Calculated properties

[HSE06 on r²SCAN geometries] cubic InSb (F-43m), in shear on (111) along [1-10], other stresses relaxed (remark: on a coarse k-mesh that may miss the band edges): band-gap energy at the highest point of the r2SCAN stress–strain curve = 0.27 eV
[r²SCAN+rVV10] hexagonal WS2 (P63/mmc), 2H polytype, in shear on (0001) along [2-1-10], other stresses relaxed (remark: on a k-mesh that may miss the band edges): calculated band gap at 0% shear strain = 1.15 eV, calculated band gap at 1.4% shear strain = 1.15 eV, calculated band gap at 3.5% shear strain = 1.16 eV, calculated band gap at 5.2% shear strain = 1.18 eV, calculated band gap at 6.1% shear strain = 1.19 eV, calculated band gap at 7% shear strain = 1.20 eV
[HSE06 on r²SCAN geometries] HfO2 (Pca21), polar orthorhombic structure, axes b < c < a, in shear on (001) along [100], other stresses relaxed (remark: on a coarse k-mesh that may miss the band edges): band-gap energy at the highest point of the r2SCAN stress–strain curve = 6.08 eV
[HSE06 on r²SCAN geometries] Ge (Fd-3m), ordered substitutional alloy with S occupying 1/16 of the Ge sites, neutral Ge15S cell of symmetry F-43m, in shear on (111) along [11-2], other stresses relaxed (remark: on a coarse k-mesh that may miss the band edges): energy gap Eg at the strain where the r2SCAN stress is largest (top of the filled states to bottom of the empty states, vanishing if the solute adds free electrons or holes) = 0.00 eV
[HSE06 on r²SCAN geometries] rhombohedral Ga2O3 (R-3c), corundum-type structure, in shear on (0001) along [2-1-10], other stresses relaxed (remark: on a coarse k-mesh that may miss the band edges): band-gap energy at the highest point of the r2SCAN stress–strain curve = 4.23 eV
[HSE06 on r²SCAN geometries] InP (F-43m), ordered substitutional alloy with Mg occupying 1/8 of the In sites, neutral In7MgP8 cell of symmetry F-43m, in shear on (111) along [11-2], other stresses relaxed (remark: on a coarse k-mesh that may miss the band edges): energy gap Eg at the strain where the r2SCAN stress is largest (top of the filled states to bottom of the empty states, vanishing if the solute adds free electrons or holes) = 0.00 eV
[r2SCAN meta-GGA] tetragonal ZrO2 (P42/nmc), (001) cleavage, tetragonal structure, cut between atomic planes 0.56 Å apart, with O outermost on both sides (remark: on a k-mesh that may miss the band edges): calculated band gap at large rigid separation = 3.96 eV
[r2SCAN meta-GGA] cubic GaSb (F-43m), in compression along [100], other stresses relaxed (remark: on a k-mesh that may miss the band edges): calculated E_gap (compressive strain = 10%) = 0.00 eV, calculated E_gap (compressive strain = 12%) = 0.00 eV, calculated E_gap (compressive strain = 14%) = 0.00 eV, calculated E_gap (compressive strain = 16%) = 0.00 eV, calculated E_gap (compressive strain = 18%) = 0.00 eV, calculated E_gap (compressive strain = 20%) = 0.00 eV
[r2SCAN meta-GGA] cubic BeSe (F-43m), in shear on (111) along [1-10], other stresses relaxed (remark: on a k-mesh that may miss the band edges): calculated band gap at 0% shear strain = 3.13 eV, calculated band gap at 1.4% shear strain = 3.04 eV, calculated band gap at 3.5% shear strain = 2.90 eV, calculated band gap at 7% shear strain = 2.67 eV, calculated band gap at 10.5% shear strain = 2.45 eV, calculated band gap at 14% shear strain = 2.24 eV
[r2SCAN meta-GGA] cubic AlAs (F-43m), under a constant hydrostatic pressure of 8 GPa, in tension along [100], other stresses relaxed, stress and strain counted from the hydrostatic state (remark: on a k-mesh that may miss the band edges; past the first instability in r2SCAN): calculated energy gap Eg at tensile strain ε = 22.5% = 0.40 eV, calculated energy gap Eg at tensile strain ε = 25% = 0.07 eV, calculated energy gap Eg at tensile strain ε = 27.5% = 0.00 eV, calculated energy gap Eg at tensile strain ε = 30% = 0.00 eV, calculated energy gap Eg at tensile strain ε = 32.5% = 0.00 eV, calculated energy gap Eg at tensile strain ε = 35% = 0.00 eV
[r2SCAN meta-GGA] cubic CdSe (F-43m), in tension along [100], other stresses relaxed (remark: past the first instability in r2SCAN; on a coarse k-mesh that may miss the band edges): band-gap energy at the highest point of the r2SCAN stress–strain curve = 0.00 eV
[r2SCAN meta-GGA] cubic SrO (Fm-3m), (110) cleavage, cut between atomic planes 1.82 Å apart, with Sr and O outermost on both sides (remark: on a k-mesh that may miss the band edges): calculated Eg (rigid opening δ = 1.05 Å) = 3.22 eV, calculated Eg (rigid opening δ = 1.4 Å) = 2.82 eV, calculated Eg (rigid opening δ = 1.9 Å) = 2.35 eV, calculated Eg (rigid opening δ = 2.6 Å) = 1.93 eV, calculated Eg (rigid opening δ = 3.6 Å) = 1.69 eV
[r²SCAN+rVV10] rhombohedral Sb2Te3 (R-3m), tetradymite structure, in shear on (0001) along [1-100], other stresses relaxed (remark: on a k-mesh that may miss the band edges): calculated band gap at 7% shear strain = 0.33 eV
[HSE06 on r²SCAN geometries] trigonal SiO2 (P3121), α-quartz structure, in shear on (01-11) along [-12-1-3], other stresses relaxed (remark: the indices depend on the axes' setting, which may be turned 180° about c from the usual one; on a coarse k-mesh that may miss the band edges): band gap (at r2SCAN's first peak of stress) = 6.10 eV
[HSE06 on r²SCAN geometries] SiC (P63mc), 6H polytype, in tension along [10-10], other stresses relaxed (remark: on a coarse k-mesh that may miss the band edges): band-gap energy at the highest point of the r2SCAN stress–strain curve = 2.02 eV